Calculated properties

RPBE at r2SCAN's lattice gives a F atom occupying an O lattice site neighboring F at an interstitial site in low quartz (silica) (charge state 0, C1 symmetry) a shortest F–Si bond length at the defect of 1.596 Å and a 2nd shortest F–Si bond length at the defect of 1.607 Å.

RPBE on rescaled r2SCAN geometries predicts that a freestanding 1.36 nm (110) film of molybdenum disilicide [I4/mmm] (number of atomic layers N = 6) (remark: not checked against measurements) has an excess energy with respect to bulk at 0 K of 0.253 eV/atom and an excess energy per unit nominal surface area at 0 K of 2.02 J/m².

transition-state theory on r2SCAN+rVV10 predicts that (1,3-cyclohexadiene)(p-cymene)ruthenium adsorbed on AlN(0001), with NH2 on three in four of the top Al atoms and NH3 on the rest (1.00 nm² cell) (remark: not checked against measurements; crowded by its periodic images; the polar slab has an unscreened field) has an Arrhenius activation energy Ea,des for desorption of the intact molecule, T = 250 °C of 0.78 eV, a base-10 logarithm of the Arrhenius A factor for non-dissociative desorption in s⁻¹ at 250 °C of 17.9, a log10 of the first-order rate constant for molecular desorption in s⁻¹ at 150 °C of 8.6, a log10 of the first-order rate constant for molecular desorption in s⁻¹ at 250 °C of 10.4, a log10 of the first-order rate constant for molecular desorption in s⁻¹ at 350 °C of 11.6 and a log10 of the first-order rate constant for molecular desorption in s⁻¹ at 450 °C of 12.4.

r2SCAN+rVV10 gives the etch step HCl(g) → Cl (on 2 In) + H (on 1 O) (HCl splitting its H-Cl bond, starting over In and O) on clean bixbyite In₂O₃(111) surface (cell area 1.78 nm²) (remark: not checked against measurements; no saddle was found) a ΔE‡ relative to the initial state of the path of 0.00 eV.

optB88-vdW//rev-vdW-DF2 predicts that C16 copper dialuminide has a heat of formation at 298 K from harmonic phonons of -0.168 eV/atom.

PBEsol on rescaled r2SCAN geometries predicts that Br at an interstitial site in iridium [Fm3̄m] (lowest-energy site, Br coordinated by 4 Ir, Br from HBr with H₂ released) (remark: not checked against measurements; the small cell strains the interstitial, raising its energy) has an energy of solution ΔE_sol (ZPE not included) of 11.49 eV and a ZPE-corrected solution energy (ZPE from r2SCAN) of 11.53 eV.

LC-ωPBE-D3(BJ)/SMD//B3LYP-D4 gives the aq. reaction producing NH₃ + In(OH)₃(H₂O) from H₂O + In(OH)₂(NH₂)(H₂O) (1 M undissociated species in pure water, implicit solvent only) (remark: checked against only a few measurements) a ΔG_rxn at 25 °C of 38.6 kJ mol⁻¹.

transition-state theory on r2SCAN+rVV10 predicts that the reaction Hf(OtBu)4 → Hf(OtBu)3* + OtBu* (Hf(OtBu)4 = tetrakis(tert-butoxo)hafnium) at a full inhibitor layer of butanal (bound by butanal → C4H7O* + ½ H2; 3.8 per nm²) on clean ruthenium (0001) surface (1.57 nm² supercell, gas pressure 10 Pa) (remark: not checked against measurements; the inhibitors move aside, over an unknown barrier; the product can fall back, so it assumes a further step that takes 1 s; with estimated vibrations) has a lg(r_net / s⁻¹) per site, competing pathways excluded, T = 150 °C of -28.5, a lg(r_net / s⁻¹) per site, competing pathways excluded, T = 250 °C of -24.6 and a lg(r_net / s⁻¹) per site, competing pathways excluded, T = 350 °C of -23.4.

scalar-relativistic r2SCAN gives the K + V system (two neutral atoms in free space) (best candidate found for the electronic ground state) an E(HOMO) at a distance of 0.5 Å of -6.29 eV, an E(HOMO) at a distance of 0.6 Å of -7.01 eV, an E(HOMO) at a distance of 0.7 Å of -6.21 eV, an E(HOMO) at a distance of 0.8 Å of -4.76 eV, an E(HOMO) at a distance of 0.9 Å of -4.28 eV and an E(HOMO) at a distance of 1 Å of -3.92 eV.

ωB97M-V//ωB97X-D3(BJ) gives the gas-phase reaction Ru(cyclo[CHCHCHCHN])(EtCp) + Si(NH2)4 → Ru(NHSi(NH2)3)(EtCp) + cyclo[CHCHCHCHNH] (second reactant: a molecular model of an amino group; surface modeled: silicon nitride) (remark: another of the model's groups binds in the highest saddle, which may lie too low) an Eckart tunnelling factor κ at 100 °C for the highest TS of 1, an Eckart tunnelling factor κ at 200 °C for the highest TS of 1, an Eckart tunnelling factor κ at 300 °C for the highest TS of 1 and an Eckart tunnelling factor κ at 400 °C for the highest TS of 1.

ωB97M-V//ωB97X-D3(BJ) predicts that the gas-phase dissociation AsCl2(OtBu)⁻ → AsCl(OtBu) + Cl⁻ (remark: not checked against measurements) has an energy of dissociation at 0 K of 1.19 eV.

PBEsol on rescaled r2SCAN geometries predicts that Cl trapped at a vacancy in Rh [Fm-3m] (vacancies in equilibrium, under 1 bar each of HCl and H2, if no compound forms) (remark: not checked against measurements) has a log₁₀ solubility of Cl (Cl/host atomic ratio) at 100 °C of -54.6, a log₁₀ solubility of Cl (Cl/host atomic ratio) at 400 °C of -31.7 and a log₁₀ solubility of Cl (Cl/host atomic ratio) at 800 °C of -21.0.

r2SCAN + T-matrix and Boltzmann transport predicts that a Co atom occupying a Si lattice site in 4H-silicon carbide (polytype 4H, site Si_h, q = +1, N_def = 1E20 cm^-3, T = 300 K, BTE-RTA, carrier scattering excluded) (remark: this method missed its lab check on dopants that give free carriers; the defect's scattering is probably a little low) has a phonon frequency at 50% cumulative lattice thermal conductivity of 3.3 THz and a phonon MFP at 50% thermal conductivity accumulation of 1300 nm.

ωB97M-V/SMD//B3LYP-D4 with 12 explicit outer waters predicts that [Pd(H₂O)₄]²⁺ in aqueous solution (square planar, S = 0) (remark: a structure keeps a stray imaginary mode) has a mean sum of IAO partial charges on the outer water molecules of 0.70 e.

DFT (LDA) predicts that GaN (wurtzite), Li content 2.08% and Si content 4.17% of cation sites (zero stress, single Ga₄₅Si₂LiN₄₈ SQS, monodomain state) (remark: the same calculation in r2SCAN+rVV10 missed its lab check) has a piezoelectric charge coefficient (d33) of 2.8 pm/V, a piezoelectric charge coefficient (d31) of -1.5 pm/V, a piezoelectric charge coefficient (d15) of -3.4 pm/V and a piezoelectric strain coefficient d33,f of a laterally clamped film, along c of 2.07 pm/V.

PBE0-D3(BJ)//ωB97X-D3(BJ) predicts that the gas-phase dissociative ionization e⁻ + ZnCl(NSi2H6) → ZnCl⁺ + NSi2H6 + 2 e⁻ (remark: not checked against measurements) has a reaction threshold energy from thermochemistry at 0 K of 12.68 eV.

DFT (r2SCAN) gives wurtzite-type AlN with scandium substituted on 33.3% of the cation sites ((0001) layer biaxially strained by +1%, one quasi-random Al₃₂Sc₁₆N₄₈ structure, one polar domain) (remark: not checked against measurements) an elastic constant C11 of 304 GPa, an elastic constant C12 of 141 GPa, an elastic constant C13 of 130 GPa, an elastic constant C33 of 188 GPa and an elastic constant C44 of 110 GPa.

r2SCAN-D4//ωB97X-D3(BJ) predicts that the GeF(OH)₂ + F⁻ channel of DEA to gaseous GeF₂(OH)₂ (remark: not checked against measurements) has a reaction threshold energy from thermochemistry at 0 K of 1.99 eV.

hybrid DFT (HSE06) gives a missing F atom in fluorite calcium fluoride (most stable configuration of each charge state) (remark: the supercell may bias an open shell's anisotropy; not checked against measurements) a CTL (0/-1) referenced to the valence band edge, cell volume changed hydrostatically by -1.5% of 8.557 eV, a CTL (0/-1) referenced to the valence band edge, cell volume changed hydrostatically by +1.5% of 8.424 eV, a Fermi level above EV at which the stable charge state changes between 0 and -1, with -2% biaxial strain in the (001) plane of 8.558 eV, a Fermi level above EV at which the stable charge state changes between 0 and -1, with +2% biaxial strain in the (001) plane of 8.247 eV, a (0/-1) charge transition level above the VBM at -1% strain under uniaxial stress along [110] of 8.502 eV and a (0/-1) charge transition level above the VBM at +1% strain under uniaxial stress along [110] of 8.459 eV.

r2SCAN+rVV10 predicts that O-for-S substitution in a freestanding 2H-phase MoS₂ monolayer (remark: a lower bound, as the guest's own compounds aren't counted; not checked against measurements) has a neutral-state formation energy, Mo-rich, relative to O₂ gas for O of -2.73 eV and a neutral-state formation energy, S-rich, relative to O₂ gas for O of -1.34 eV.

In experiments on Al4C3 (R-3m), the formation enthalpy is -209 kJ/mol, or -0.309 eV/atom (298 K). r2SCAN+rVV10//rev-vdW-DF2 gives rhombohedral aluminum carbide (remark: not checked against measurements) a formation energy from the elements of -0.2 eV/atom.

a mean-field microkinetic model on optB88-vdW//rev-vdW-DF2 (worse than guessing on published processes) predicts that thermal ALD of TiSi2 on Si-terminated C49-TiSi2(021) (axes a < c < b) from Ti(N(CH3)2)4, then SiH3Cl (doses: 10 Pa for 2 s then 100 Pa for 10 s, with 5 s purges) (remark: this model missed its lab check; the model has no sink for the precursor's carbon, so any that stays limits growth; saturation is unsure, as dense layers rebuild the surface; no growth of TiSi2, with solid Si3N4 favoured; that may be false, as this functional puts deposition too far uphill) has a net Si loading per cycle at T = 200 °C of 0.00 atoms/nm², a net Ti loading per cycle at T = 200 °C of 0.00 atoms/nm², a net Si loading per cycle at T = 300 °C of 0.00 atoms/nm² and a net Ti loading per cycle at T = 300 °C of 0.00 atoms/nm².

PBE0-D3(BJ)/SMD//B3LYP-D4 gives the aqueous cleavage of the Si-O bond of Si(OH)3-OAl(OH)2(H2O) (a cluster model of a silicate of Al) by F⁻ (3 further explicit waters, etchant at 1 mol/L, associative path) (remark: this method missed its lab check; the metal has fewer neighbors than in many solids, so may react far more easily than its film; the metal may hold too few waters; forms with a further bridge, which can be much lower, were left out) an overall free-energy barrier ΔG‡ (25 °C, largest climb from the reactants or any earlier minimum) of 75.2 kJ mol⁻¹ and a lg(k/s⁻¹) per bond from Eyring theory at 25 °C and c(etchant) = 1 mol/L of -0.4.

optB88-vdW//r2SCAN+rVV10 gives the reaction O-H* + Hf(NMe2)4 → O-Hf(NMe2)3* + HNMe2 (Hf(NMe2)4 = tetrakis(dimethylamido)hafnium) at a full inhibitor layer of 1,2,4-triazole (bound by triazole + OH* → C2H2N3* + H2O; 4.2 per nm²) on amorphous HfO₂ with 6.7 OH/nm² (surface cell area 1.19 nm²) (remark: not checked against measurements; one patch of a glass that a learned potential made) a transition-state energy relative to the separated reactants of -0.16 eV, an activation barrier from the adsorbed state of 1.34 eV and a change in transition-state energy on inhibition, inhibited minus uninhibited, most favourable site on each surface of 1.86 eV.